formula; space group; case; theory; remark; result; experiment
AlBNP; P3m1; (11-20) surface, 7.9 Å film; WC; -; ionization energy 5.23 eV; -
LaCu2Sb2; Cmme; -; r2SCAN-L; -; density of states within about 0.4 eV of the Fermi level 0.290 states/eV per atom; -
Ag2GeS3; Imm2; (010) surface, 11.6 Å film; HSE06; -; ionization energy 5.78 eV; -
Li2YO6I; R-3; (11-20) surface, 10.3 Å film; HSE06; -; surface energy 1.43 J/m²; -
Mg2ZnAs2; P3m1; substitutional Cd impurity at the Zn site, 1 in 6; DD-RSH-CAM; -; "calculated widest gap near the Fermi level 1.074 eV; calculated gap between filled and empty levels 1.074 eV"; -
Fe2P2O7; C2/m; (010) surface, 11.9 Å film; HSE06; -; magnetic moment 0.73 μB per atom; -
Hf2S; P6_3/mmc; -; BEEF-vdW; -; density of states within about 0.2 eV of the Fermi level 0.408 states/eV per atom; -
Ni2CuIn2; P-3m1; (10-10) surface, 10.7 Å film; r2SCAN; -; density of states within about 0.2 eV of the Fermi level 0.544 states/eV per atom; -
Co2Ni2Cu; P-3m1; (10-10) surface, 8.5 Å film; HSE06; doubtful; work function 3.92 eV; -
Al6P2As3Sb; Pmm2; -; PBEsol; -; "calculated widest gap near the Fermi level 0.804 eV; calculated gap between filled and empty levels 0.804 eV"; -
orthorhombic GdF3; -; -; r2SCAN; -; formation energy -4.41 eV per atom; formation enthalpy = -1699 kJ/mol (orthorhombic, 298 K)
Ba2AuO4; I4/mmm; (001) surface, 19.3 Å film; HSE06; -; calculated band gap 0.00 eV; -
Hf2Ta2C3; R3m; neutral Hf interstitial, 28-atom cell, from the pure elements; AM05; doubtful: it includes the strain energy of another functional's geometry; formation energy 7.38 eV; -
ScSbTe; Pnma; -; optB88-vdW; doubtful: it includes the strain energy of another functional's geometry; formation energy -0.88 eV per atom; -
Sr2PtPd3Si4; C222; -; vdW-DF-cx; -; density of states within about 0.4 eV of the Fermi level 0.474 states/eV per atom; -
KInW2O8; P-3m1; neutral O interstitial, 36-atom cell; HSE06; -; "calculated widest gap near the Fermi level 5.294 eV; calculated gap between filled and empty levels 5.294 eV"; -
Al8NP7; P-4m2; neutral N vacancy, 64-atom cell, from the pure elements; PBEsol; -; formation energy 4.37 eV; -
Ti5RhSb2; I4/mcm; (101) surface, 9.2 Å film; HSE06; -; work function 3.75 eV; -
W2MoVTe8; P3m1; neutral Te vacancy (site 2 of 8), 36-atom cell, from the pure elements; HSE06; doubtful: it includes the strain energy of another functional's geometry; formation energy -0.38 eV; -
Sr2LaRh; Cm; neutral La interstitial, 36-atom cell; r2SCAN+SOC; -; density of states within about 0.4 eV of the Fermi level 0.837 states/eV per atom; -
TaW; P-1; (001) surface, 9.1 Å film; HSE06; -; calculated band gap 0.00 eV; -
TaCo2B4; Immm; (001) surface, 12.4 Å film; HISS; -; work function 5.51 eV; -
MgRh4Se8; F-43m; (001) surface, 10.4 Å film; PBEsol; -; density of states within about 0.2 eV of the Fermi level 0.582 states/eV per atom; -
WV2O6; P4_2/mnm; substitutional Cd impurity at the W site, 1 in 4; PBEsol; -; "density of states within about 0.4 eV of the Fermi level 0.494 states/eV per atom; spin polarisation near the Fermi level 65.44 %; net spin moment of the cell 11.94 μB; largest spin moment on one atom 1.258 μB"; -
CaPb2Br6; C2/m; -; sX-LDA; -; calculated smallest direct gap 3.930 eV; -
Mn9Si2Ge; P-3m1; -; PBEsol; -; "Poisson's ratio (Hill average) 0.350; longitudinal speed of sound in a polycrystal 6.602 km/s; transverse speed of sound in a polycrystal 3.168 km/s; elastic Debye temperature 473.5 K"; -
NiB; Cmcm; -; HSE06; -; calculated band gap 0.00 eV; band gap = 0 eV (metallic, no gap)
ZrTi6Sn4; R-3m; neutral Sn interstitial, 33-atom cell, from the pure elements; PET-OMat-S (machine-learned potential); -; formation energy 3.43 eV; -
Sc4AsS3; I4/mmm; -; optB88-vdW; -; density of states within about 0.4 eV of the Fermi level 0.498 states/eV per atom; -
CaPS3; C2/m; two-dimensional crystal, 1 layer; rev-vdW-DF2; -; electron affinity 4.41 eV; -
Pb4SnSSe4; C2/m; (010) surface, 4.3 Å film; optB88-vdW; -; calculated band gap 1.41 eV; -
MgCd4SeTe4; Cm; substitutional Sb impurity at the Te site (site 4 of 4), 8.33% Sb; r2SCAN; -; "calculated widest gap near the Fermi level 1.155 eV; calculated gap between filled and empty levels 0.000 eV"; -